First-principles data

r2SCAN+D3(BJ) gives rhombohedral ordered NbSe$_{1.75}$S$_{0.25}$ [R3m] (remark: doubtful: the cell and its end members may not have kept one structure) a formation energy referenced to the R3m phases of NbSe$_{2}$ and NbS$_{2}$ of -5.748 meV atom⁻¹.